According to DFT-HSE06, cubic Li₃Tl (No. 225) (+1% biaxial strain in the (111) plane) (remark: without LO-TO splitting) has a highest zone-center phonon of 345 cm⁻¹.
At the WC level, ReAlPb (I4mm) (remark: without LO-TO splitting) shows a highest zone-center phonon of 317 cm⁻¹.
According to DFT-HSE06, NiAs-type NbS (No. 194) (+1.5% biaxial strain in the (10-10) plane) (remark: without LO-TO splitting) has a highest zone-center phonon of 380 cm⁻¹.
At the HSE06+D3(BJ) level, rhombohedral PtSe₂ (No. 166) (at 2 GPa) (remark: without LO-TO splitting) shows a highest zone-center phonon of 248 cm⁻¹.
According to DFT-r2SCAN, monoclinic Ti₂Ta₂C₃ (No. 12) (on the lattice of Cr2Ta2C3) (remark: without LO-TO splitting) has a highest zone-center phonon of 921 cm⁻¹.
According to SevenNet-l3i5 (machine-learned potential), MgHfN2 (R-3m) (remark: without LO-TO splitting) has a highest zone-center phonon of 637 cm⁻¹.
According to DFT-PBEsol, rhombohedral InGa₃AlP₅ (No. 160) (remark: without LO-TO splitting) has a highest zone-center phonon of 444 cm⁻¹.
According to EAM (force field), L12 PtPd₃ (-3% biaxial strain in the (001) plane, other dimensions held) (remark: without LO-TO splitting) has a highest zone-center phonon of 242 cm⁻¹.
According to DFT-r2SCAN, tetragonal Al₃N₂Sb (No. 119) (remark: without LO-TO splitting) has a highest zone-center phonon of 728 cm⁻¹.
According to DFT-PBEsol, high-temperature tetragonal NbPO₅ (+1.6% biaxial strain in the (100) plane) (remark: without LO-TO splitting) has a highest zone-center phonon of 1136 cm⁻¹.
At the r²SCAN+D3(BJ) level, monoclinic Rb₂Zn₂OSe₂ (No. 12) (+2% uniaxial strain along [100]) (remark: without LO-TO splitting) shows a highest zone-center phonon of 634 cm⁻¹.
At the DFT-r2SCAN level, ZrCoBi (F-43m) (+1% uniaxial strain along [110]) (remark: without LO-TO splitting) shows a highest zone-center phonon of 218 cm⁻¹.